Calculated properties

compound & space group & system & functional & electronic density of states near the Fermi level (within about 0.4 eV) [states/eV per atom] \\
\hline
NiCoSi4 & R-3m & neutral cobalt vacancy defect (VCo), cell size N_atoms = 24 & DFT-LDA & 0.273 \\